DFT results

Crystal & Space group & Functional & Result \\
\hline
KBiP4O12 & P21/c & r2SCAN with spin–orbit coupling & valence-band spin-splitting energy 0.00 meV; valence-band spin-splitting constant 0.00 eV Å; spin splitting of the conduction band 0.00 meV; spin-splitting parameter α of the conduction band 0.00 eV Å \\
Sr3TiGe2O9 & P-3m1 & r2SCAN with spin–orbit coupling & valence-band spin-splitting energy 0.00 meV; valence-band spin-splitting constant 0.00 eV Å; spin splitting of the conduction band 0.00 meV; spin-splitting parameter α of the conduction band 0.00 eV Å \\
C14H14S2 & P21 & r2SCAN with spin–orbit coupling & valence-band spin-splitting energy 1 meV; spin splitting of the conduction band 1 meV \\
K2BiInS4 & P2/m & r2SCAN with spin–orbit coupling & valence-band spin-splitting energy 0.00 meV; valence-band spin-splitting constant 0.00 eV Å; spin splitting of the conduction band 0.00 meV; spin-splitting parameter α of the conduction band 0.00 eV Å \\
Li3TlZn4F12 & Im-3 & r2SCAN with spin–orbit coupling & valence-band spin-splitting energy 0.00 meV; valence-band spin-splitting constant 0.00 eV Å; spin splitting of the conduction band 0.00 meV; spin-splitting parameter α of the conduction band 0.00 eV Å \\
Cs2K2Cd3O5 & P-1 & r2SCAN with spin–orbit coupling & valence-band spin-splitting energy 0.00 meV; valence-band spin-splitting constant 0.00 eV Å; spin splitting of the conduction band 0.00 meV; spin-splitting parameter α of the conduction band 0.00 eV Å \\
NaAlH4 (sodium alanate) & Cmcm & r2SCAN with spin–orbit coupling & valence-band spin-splitting energy 0.00 meV; valence-band spin-splitting constant 0.00 eV Å; spin splitting of the conduction band 0.00 meV; spin-splitting parameter α of the conduction band 0.00 eV Å \\
Ba2LaV3O11 & P21/c & r2SCAN with spin–orbit coupling & valence-band spin-splitting energy 0.00 meV; valence-band spin-splitting constant 0.00 eV Å; spin splitting of the conduction band 0.00 meV; spin-splitting parameter α of the conduction band 0.00 eV Å \\
vacancy-ordered double perovskite cesium hexabromoplatinate & Fm-3m & r2SCAN with spin–orbit coupling & valence-band spin-splitting energy 0.00 meV; valence-band spin-splitting constant 0.00 eV Å; spin splitting of the conduction band 0.00 meV; spin-splitting parameter α of the conduction band 0.00 eV Å \\
CuGaAl4Se8 & P-42m & r2SCAN with spin–orbit coupling & valence-band spin-splitting energy 0.00 meV; spin splitting of the conduction band 0.00 meV; spin-splitting parameter α of the conduction band 0.06 eV Å \\
Hg2ReO5(OH) & Cm & r2SCAN with spin–orbit coupling & valence-band spin-splitting energy 100 meV; spin splitting of the conduction band 0.00 meV; spin-splitting parameter α of the conduction band 0.06 eV Å \\
KTlSiSe3 & C2/m & r2SCAN with spin–orbit coupling & valence-band spin-splitting energy 0.00 meV; valence-band spin-splitting constant 0.00 eV Å; spin splitting of the conduction band 0.00 meV; spin-splitting parameter α of the conduction band 0.00 eV Å \\
Bi2F7 & P21/m & r2SCAN with spin–orbit coupling & valence-band spin-splitting energy 0.00 meV; valence-band spin-splitting constant 0.00 eV Å; spin splitting of the conduction band 0.00 meV; spin-splitting parameter α of the conduction band 0.00 eV Å \\
FrBH4 & F-43m & r2SCAN with spin–orbit coupling & valence-band spin-splitting energy 110 meV; spin splitting of the conduction band 2 meV; spin-splitting parameter α of the conduction band 0.12 eV Å \\
Na2SrPbBr6 & R3 & r2SCAN with spin–orbit coupling & valence-band spin-splitting energy 71 meV; spin splitting of the conduction band 85 meV; spin-splitting parameter α of the conduction band 0.32 eV Å \\
C24H22Cu2I2N4 & P-1 & r2SCAN with spin–orbit coupling & valence-band spin-splitting energy 0.00 meV; valence-band spin-splitting constant 0.00 eV Å; spin splitting of the conduction band 0.00 meV; spin-splitting parameter α of the conduction band 0.00 eV Å \\
C12H13CsO9 & P-1 & r2SCAN with spin–orbit coupling & valence-band spin-splitting energy 0.00 meV; valence-band spin-splitting constant 0.00 eV Å; spin splitting of the conduction band 0.00 meV; spin-splitting parameter α of the conduction band 0.00 eV Å \\
C7H12ClO6P & P-1 & r2SCAN with spin–orbit coupling & valence-band spin-splitting energy 0.00 meV; valence-band spin-splitting constant 0.00 eV Å; spin splitting of the conduction band 0.00 meV; spin-splitting parameter α of the conduction band 0.00 eV Å \\
LiScOS & P21/c & r2SCAN with spin–orbit coupling & valence-band spin-splitting energy 0.00 meV; valence-band spin-splitting constant 0.00 eV Å; spin splitting of the conduction band 0.00 meV; spin-splitting parameter α of the conduction band 0.00 eV Å \\
LiAcTh2N4 & Cmcm & r2SCAN with spin–orbit coupling & valence-band spin-splitting energy 0.00 meV; valence-band spin-splitting constant 0.00 eV Å; spin splitting of the conduction band 0.00 meV; spin-splitting parameter α of the conduction band 0.00 eV Å \\
K6Br5Cl & C2/m & r2SCAN with spin–orbit coupling & valence-band spin-splitting energy 0.00 meV; valence-band spin-splitting constant 0.00 eV Å; spin splitting of the conduction band 0.00 meV; spin-splitting parameter α of the conduction band 0.00 eV Å \\
TlHCl4 & C2/c & r2SCAN with spin–orbit coupling & valence-band spin-splitting energy 0.00 meV; valence-band spin-splitting constant 0.00 eV Å; spin splitting of the conduction band 0.00 meV; spin-splitting parameter α of the conduction band 0.00 eV Å \\
Na2LiBN2 & C2/m & r2SCAN with spin–orbit coupling & valence-band spin-splitting energy 0.00 meV; valence-band spin-splitting constant 0.00 eV Å; spin splitting of the conduction band 0.00 meV; spin-splitting parameter α of the conduction band 0.00 eV Å \\
palmierite-type Ba3Nb2O8 & - & r2SCAN with spin–orbit coupling & valence-band spin-splitting energy 0.00 meV; valence-band spin-splitting constant 0.00 eV Å; spin splitting of the conduction band 0.00 meV; spin-splitting parameter α of the conduction band 0.00 eV Å \\
Cu2S & Pnma & r2SCAN with spin–orbit coupling & valence-band spin-splitting energy 0.00 meV; valence-band spin-splitting constant 0.00 eV Å; spin splitting of the conduction band 0.00 meV; spin-splitting parameter α of the conduction band 0.00 eV Å \\
InCl2 (indium(II) chloride) & Pnna & r2SCAN with spin–orbit coupling & valence-band spin-splitting energy 0.00 meV; valence-band spin-splitting constant 0.00 eV Å; spin splitting of the conduction band 0.00 meV; spin-splitting parameter α of the conduction band 0.00 eV Å \\
RbAgHfSeS2 & P21/m & r2SCAN with spin–orbit coupling & valence-band spin-splitting energy 0.00 meV; valence-band spin-splitting constant 0.00 eV Å; spin splitting of the conduction band 0.00 meV; spin-splitting parameter α of the conduction band 0.00 eV Å \\
RbCd2GaO4 & I-42m & r2SCAN with spin–orbit coupling & valence-band spin-splitting energy 0.00 meV; spin splitting of the conduction band 0.00 meV \\
BaCu2SiS4 & I222 & r2SCAN with spin–orbit coupling & valence-band spin-splitting energy 0.00 meV; valence-band spin-splitting constant 0.06 eV Å; spin splitting of the conduction band 0.00 meV \\
C20H14CdO10 & P-1 & r2SCAN with spin–orbit coupling & valence-band spin-splitting energy 0.00 meV; valence-band spin-splitting constant 0.00 eV Å; spin splitting of the conduction band 0.00 meV; spin-splitting parameter α of the conduction band 0.00 eV Å \\
PdS6I2 & P-1 & r2SCAN with spin–orbit coupling & valence-band spin-splitting energy 0.00 meV; valence-band spin-splitting constant 0.00 eV Å; spin splitting of the conduction band 0.00 meV; spin-splitting parameter α of the conduction band 0.00 eV Å \\
LiGaCl3 & Pnma & r2SCAN with spin–orbit coupling & valence-band spin-splitting energy 0.00 meV; valence-band spin-splitting constant 0.00 eV Å; spin splitting of the conduction band 0.00 meV; spin-splitting parameter α of the conduction band 0.00 eV Å \\